First-principles data

1. Ba2CaPd3O6 (Fmmm, No. 69), hole-type charge carriers: HSE06 with spin–orbit coupling thermopower at 300 K for a doping level of 1e+18 cm⁻³ 695 μV K⁻¹, thermopower at 300 K for a doping level of 1e+19 cm⁻³ 496 μV K⁻¹, thermopower at 300 K for a doping level of 1e+20 cm⁻³ 300 μV K⁻¹, thermopower at 300 K for a doping level of 1e+21 cm⁻³ 108 μV K⁻¹
2. BiIn2S4 (Imma, No. 74), hole-type charge carriers: HSE06 with spin–orbit coupling thermopower at 300 K for a doping level of 1e+18 cm⁻³ -5 μV K⁻¹, thermopower at 300 K for a doping level of 1e+19 cm⁻³ -5 μV K⁻¹, thermopower at 300 K for a doping level of 1e+20 cm⁻³ -5 μV K⁻¹, thermopower at 300 K for a doping level of 1e+21 cm⁻³ -4 μV K⁻¹
3. TiGeO4 (I-4m2, No. 119), hole-type charge carriers: HSE06 with spin–orbit coupling thermopower at 300 K for a doping level of 1e+18 cm⁻³ 635 μV K⁻¹, thermopower at 300 K for a doping level of 1e+19 cm⁻³ 438 μV K⁻¹, thermopower at 300 K for a doping level of 1e+20 cm⁻³ 248 μV K⁻¹, thermopower at 300 K for a doping level of 1e+21 cm⁻³ 105 μV K⁻¹
4. Rb4H4Te2O10·10H2O (P-1), holes: r2SCAN with spin–orbit coupling (remark: The holes are so heavy that they may hop rather than move in bands, which the calculation assumes) thermopower at 300 K for a doping level of 1e+18 cm⁻³ 748 μV K⁻¹, thermopower at 300 K for a doping level of 1e+19 cm⁻³ 549 μV K⁻¹, thermopower at 300 K for a doping level of 1e+20 cm⁻³ 351 μV K⁻¹, thermopower at 300 K for a doping level of 1e+21 cm⁻³ 152 μV K⁻¹
5. Sr2MgSbAs (Cmc2_1, No. 36), conduction-band electrons: r2SCAN with spin–orbit coupling thermopower at 300 K for a doping level of 1e+18 cm⁻³ -405 μV K⁻¹, thermopower at 300 K for a doping level of 1e+19 cm⁻³ -216 μV K⁻¹, thermopower at 300 K for a doping level of 1e+20 cm⁻³ -78 μV K⁻¹, thermopower at 300 K for a doping level of 1e+21 cm⁻³ -37 μV K⁻¹
6. BiTeSe (C2/m, No. 12), hole-type charge carriers: HSE06 with spin–orbit coupling thermopower at 300 K for a doping level of 1e+18 cm⁻³ 133 μV K⁻¹, thermopower at 300 K for a doping level of 1e+19 cm⁻³ 188 μV K⁻¹, thermopower at 300 K for a doping level of 1e+20 cm⁻³ 114 μV K⁻¹, thermopower at 300 K for a doping level of 1e+21 cm⁻³ 49 μV K⁻¹
7. Ba2MgB2S6 (C2/m, No. 12), hole-type charge carriers: r2SCAN with spin–orbit coupling thermopower at 300 K for a doping level of 1e+18 cm⁻³ 585 μV K⁻¹, thermopower at 300 K for a doping level of 1e+19 cm⁻³ 387 μV K⁻¹, thermopower at 300 K for a doping level of 1e+20 cm⁻³ 193 μV K⁻¹, thermopower at 300 K for a doping level of 1e+21 cm⁻³ 46 μV K⁻¹
8. C2H6BiN9OS (P-1, No. 2), hole-type charge carriers: HSE06 with spin–orbit coupling thermopower at 300 K for a doping level of 1e+18 cm⁻³ 651 μV K⁻¹, thermopower at 300 K for a doping level of 1e+19 cm⁻³ 453 μV K⁻¹, thermopower at 300 K for a doping level of 1e+20 cm⁻³ 256 μV K⁻¹, thermopower at 300 K for a doping level of 1e+21 cm⁻³ 76 μV K⁻¹
9. Mo2Sb2O11 (R-3m), electrons: HSE06 with spin–orbit coupling thermopower at 300 K for a doping level of 1e+18 cm⁻³ -542 μV K⁻¹, thermopower at 300 K for a doping level of 1e+19 cm⁻³ -344 μV K⁻¹, thermopower at 300 K for a doping level of 1e+20 cm⁻³ -149 μV K⁻¹, thermopower at 300 K for a doping level of 1e+21 cm⁻³ -46 μV K⁻¹
10. BiSbTe3 (P21/m), electrons: HSE06 with spin–orbit coupling thermopower at 300 K for a doping level of 1e+18 cm⁻³ -476 μV K⁻¹, thermopower at 300 K for a doping level of 1e+19 cm⁻³ -282 μV K⁻¹, thermopower at 300 K for a doping level of 1e+20 cm⁻³ -99 μV K⁻¹, thermopower at 300 K for a doping level of 1e+21 cm⁻³ -18 μV K⁻¹
11. SrGeV2O8 (C2/c, No. 15), hole-type charge carriers: r2SCAN with spin–orbit coupling thermopower at 300 K for a doping level of 1e+18 cm⁻³ 710 μV K⁻¹, thermopower at 300 K for a doping level of 1e+19 cm⁻³ 512 μV K⁻¹, thermopower at 300 K for a doping level of 1e+20 cm⁻³ 314 μV K⁻¹, thermopower at 300 K for a doping level of 1e+21 cm⁻³ 123 μV K⁻¹
12. ZrOsSi (Pnma, No. 62), hole-type charge carriers: r2SCAN with spin–orbit coupling (remark: The undoped crystal's own electrons and holes change the coefficient by 10 μV/K or more up to 10²⁰ per cm³ at 300 K, up to 10²¹ at 600 K and up to 10²¹ at 900 K, and the second set's often at heavier doping and lower temperature too. Those values, of which some even have their sign reversed, hang on the overlap, and on giving electrons and holes the same relaxation time. HSE06 gives these bands a gap of 0.02 eV) thermopower at 300 K for a doping level of 1e+18 cm⁻³ 2 μV K⁻¹, thermopower at 300 K for a doping level of 1e+19 cm⁻³ 3 μV K⁻¹, thermopower at 300 K for a doping level of 1e+20 cm⁻³ 19 μV K⁻¹, thermopower at 300 K for a doping level of 1e+21 cm⁻³ 59 μV K⁻¹
13. Cs2AgInCl6 double perovskite (Fm-3m), electrons: HSE06 with spin–orbit coupling thermopower at 300 K for a doping level of 1e+18 cm⁻³ -337 μV K⁻¹, thermopower at 300 K for a doping level of 1e+19 cm⁻³ -154 μV K⁻¹, thermopower at 300 K for a doping level of 1e+20 cm⁻³ -42 μV K⁻¹
14. LaTeF (P63/mmc), holes: r2SCAN with spin–orbit coupling (remark: The undoped crystal's own electrons and holes change the coefficient by 10 μV/K or more up to 10¹⁸ per cm³ at 900 K, and the second set's often at heavier doping and lower temperature too. Those values hang on the gap, and on giving electrons and holes the same relaxation time. r2SCAN usually makes a gap too narrow. HSE06 gives these bands a gap of 1.36 eV) thermopower at 300 K for a doping level of 1e+18 cm⁻³ 399 μV K⁻¹, thermopower at 300 K for a doping level of 1e+19 cm⁻³ 210 μV K⁻¹, thermopower at 300 K for a doping level of 1e+20 cm⁻³ 77 μV K⁻¹, thermopower at 300 K for a doping level of 1e+21 cm⁻³ 39 μV K⁻¹
15. Sr2SnTe3 (Immm, No. 71), hole-type charge carriers: HSE06 with spin–orbit coupling thermopower at 300 K for a doping level of 1e+18 cm⁻³ 628 μV K⁻¹, thermopower at 300 K for a doping level of 1e+19 cm⁻³ 430 μV K⁻¹, thermopower at 300 K for a doping level of 1e+20 cm⁻³ 236 μV K⁻¹, thermopower at 300 K for a doping level of 1e+21 cm⁻³ 40 μV K⁻¹
16. Zn3Al2Te6 (R3, No. 146), hole-type charge carriers: HSE06 with spin–orbit coupling thermopower at 300 K for a doping level of 1e+18 cm⁻³ 512 μV K⁻¹, thermopower at 300 K for a doping level of 1e+19 cm⁻³ 316 μV K⁻¹, thermopower at 300 K for a doping level of 1e+20 cm⁻³ 134 μV K⁻¹, thermopower at 300 K for a doping level of 1e+21 cm⁻³ 32 μV K⁻¹
17. Ba3Sc2S6 (I4/mmm, No. 139), hole-type charge carriers: r2SCAN with spin–orbit coupling thermopower at 300 K for a doping level of 1e+18 cm⁻³ 485 μV K⁻¹, thermopower at 300 K for a doping level of 1e+19 cm⁻³ 286 μV K⁻¹, thermopower at 300 K for a doping level of 1e+20 cm⁻³ 97 μV K⁻¹, thermopower at 300 K for a doping level of 1e+21 cm⁻³ 26 μV K⁻¹
18. Sr2ZnSi2O7 (P-421m), electrons: HSE06 with spin–orbit coupling thermopower at 300 K for a doping level of 1e+18 cm⁻³ -389 μV K⁻¹, thermopower at 300 K for a doping level of 1e+19 cm⁻³ -199 μV K⁻¹, thermopower at 300 K for a doping level of 1e+20 cm⁻³ -61 μV K⁻¹
19. K2AgSb (Cmcm, No. 63), hole-type charge carriers: r2SCAN with spin–orbit coupling (remark: The undoped crystal's own electrons and holes change the coefficient by 10 μV/K or more up to 10¹⁸ per cm³ at 900 K, and the second set's often at heavier doping and lower temperature too. Those values hang on the gap, and on giving electrons and holes the same relaxation time. r2SCAN usually makes a gap too narrow. HSE06 gives these bands a gap of 1.67 eV) thermopower at 300 K for a doping level of 1e+18 cm⁻³ 608 μV K⁻¹, thermopower at 300 K for a doping level of 1e+19 cm⁻³ 412 μV K⁻¹, thermopower at 300 K for a doping level of 1e+20 cm⁻³ 236 μV K⁻¹, thermopower at 300 K for a doping level of 1e+21 cm⁻³ 126 μV K⁻¹
20. tetragonal CsN3 (I4/mcm, No. 140), hole-type charge carriers: r2SCAN with spin–orbit coupling (remark: The holes are so heavy that they may hop rather than move in bands, which the calculation assumes) thermopower at 300 K for a doping level of 1e+18 cm⁻³ 792 μV K⁻¹, thermopower at 300 K for a doping level of 1e+19 cm⁻³ 594 μV K⁻¹, thermopower at 300 K for a doping level of 1e+20 cm⁻³ 398 μV K⁻¹, thermopower at 300 K for a doping level of 1e+21 cm⁻³ 212 μV K⁻¹
21. BaSrTa2O7 (Immm, No. 71), hole-type charge carriers: r2SCAN with spin–orbit coupling thermopower at 300 K for a doping level of 1e+18 cm⁻³ 659 μV K⁻¹, thermopower at 300 K for a doping level of 1e+19 cm⁻³ 461 μV K⁻¹, thermopower at 300 K for a doping level of 1e+20 cm⁻³ 262 μV K⁻¹, thermopower at 300 K for a doping level of 1e+21 cm⁻³ 76 μV K⁻¹
22. α-GeTe, hole-type charge carriers: r2SCAN with spin–orbit coupling (remark: The undoped crystal's own electrons and holes change the coefficient by 10 μV/K or more up to 10¹⁸ per cm³ at 600 K and up to 10¹⁹ at 900 K, and the second set's often at heavier doping and lower temperature too. Those values hang on the gap, and on giving electrons and holes the same relaxation time. r2SCAN usually makes a gap too narrow. HSE06 gives these bands a gap of 0.61 eV) thermopower at 300 K for a doping level of 1e+18 cm⁻³ 469 μV K⁻¹, thermopower at 300 K for a doping level of 1e+19 cm⁻³ 274 μV K⁻¹, thermopower at 300 K for a doping level of 1e+20 cm⁻³ 115 μV K⁻¹, thermopower at 300 K for a doping level of 1e+21 cm⁻³ 37 μV K⁻¹
23. SrHfGeO5 (C2/c, No. 15), hole-type charge carriers: HSE06 with spin–orbit coupling thermopower at 300 K for a doping level of 1e+18 cm⁻³ 680 μV K⁻¹, thermopower at 300 K for a doping level of 1e+19 cm⁻³ 482 μV K⁻¹, thermopower at 300 K for a doping level of 1e+20 cm⁻³ 286 μV K⁻¹, thermopower at 300 K for a doping level of 1e+21 cm⁻³ 95 μV K⁻¹
24. GaNbO4 (Pnc2, No. 30), hole-type charge carriers: HSE06 with spin–orbit coupling thermopower at 300 K for a doping level of 1e+18 cm⁻³ 685 μV K⁻¹, thermopower at 300 K for a doping level of 1e+19 cm⁻³ 487 μV K⁻¹, thermopower at 300 K for a doping level of 1e+20 cm⁻³ 289 μV K⁻¹, thermopower at 300 K for a doping level of 1e+21 cm⁻³ 99 μV K⁻¹
25. GeO (Pmn2_1, No. 31), conduction-band electrons: HSE06 with spin–orbit coupling thermopower at 300 K for a doping level of 1e+18 cm⁻³ -508 μV K⁻¹, thermopower at 300 K for a doping level of 1e+19 cm⁻³ -314 μV K⁻¹, thermopower at 300 K for a doping level of 1e+20 cm⁻³ -141 μV K⁻¹, thermopower at 300 K for a doping level of 1e+21 cm⁻³ -34 μV K⁻¹
26. AgAlTeSe (I2_12_12_1, No. 24), hole-type charge carriers: HSE06 with spin–orbit coupling thermopower at 300 K for a doping level of 1e+18 cm⁻³ 461 μV K⁻¹, thermopower at 300 K for a doping level of 1e+19 cm⁻³ 278 μV K⁻¹, thermopower at 300 K for a doping level of 1e+20 cm⁻³ 148 μV K⁻¹, thermopower at 300 K for a doping level of 1e+21 cm⁻³ 78 μV K⁻¹
27. BaMgS2 (Pmmn, No. 59), conduction-band electrons: r2SCAN with spin–orbit coupling thermopower at 300 K for a doping level of 1e+18 cm⁻³ -411 μV K⁻¹, thermopower at 300 K for a doping level of 1e+19 cm⁻³ -220 μV K⁻¹, thermopower at 300 K for a doping level of 1e+20 cm⁻³ -71 μV K⁻¹
28. Ba2GeS4 (Pnma, No. 62), conduction-band electrons: HSE06 with spin–orbit coupling thermopower at 300 K for a doping level of 1e+18 cm⁻³ -476 μV K⁻¹, thermopower at 300 K for a doping level of 1e+19 cm⁻³ -282 μV K⁻¹, thermopower at 300 K for a doping level of 1e+20 cm⁻³ -121 μV K⁻¹, thermopower at 300 K for a doping level of 1e+21 cm⁻³ -27 μV K⁻¹
29. AgCuZnSnTe4 (I-4, No. 82), hole-type charge carriers: HSE06 with spin–orbit coupling thermopower at 300 K for a doping level of 1e+18 cm⁻³ 414 μV K⁻¹, thermopower at 300 K for a doping level of 1e+19 cm⁻³ 232 μV K⁻¹, thermopower at 300 K for a doping level of 1e+20 cm⁻³ 85 μV K⁻¹, thermopower at 300 K for a doping level of 1e+21 cm⁻³ 28 μV K⁻¹
30. SrCaMgAs2 (Cmc21), holes: r2SCAN with spin–orbit coupling thermopower at 300 K for a doping level of 1e+18 cm⁻³ 408 μV K⁻¹, thermopower at 300 K for a doping level of 1e+19 cm⁻³ 218 μV K⁻¹, thermopower at 300 K for a doping level of 1e+20 cm⁻³ 77 μV K⁻¹, thermopower at 300 K for a doping level of 1e+21 cm⁻³ 33 μV K⁻¹
31. MgRuSn4 (I4/mcm, No. 140), conduction-band electrons: HSE06 with spin–orbit coupling thermopower at 300 K for a doping level of 1e+18 cm⁻³ 6 μV K⁻¹, thermopower at 300 K for a doping level of 1e+19 cm⁻³ 6 μV K⁻¹, thermopower at 300 K for a doping level of 1e+20 cm⁻³ 3 μV K⁻¹, thermopower at 300 K for a doping level of 1e+21 cm⁻³ -20 μV K⁻¹
32. Sr6Se5 (C2/m), holes: r2SCAN with spin–orbit coupling (remark: The undoped crystal's own electrons and holes change the coefficient by 10 μV/K or more up to 10¹⁸ per cm³ at 300 K, up to 10²⁰ at 600 K and up to 10²⁰ at 900 K, and the second set's often at heavier doping and lower temperature too. Those values, of which some even have their sign reversed, hang on the gap, and on giving electrons and holes the same relaxation time. r2SCAN usually makes a gap too narrow. HSE06 gives these bands a gap of 0.71 eV) thermopower at 300 K for a doping level of 1e+18 cm⁻³ 718 μV K⁻¹, thermopower at 300 K for a doping level of 1e+19 cm⁻³ 535 μV K⁻¹, thermopower at 300 K for a doping level of 1e+20 cm⁻³ 337 μV K⁻¹, thermopower at 300 K for a doping level of 1e+21 cm⁻³ 138 μV K⁻¹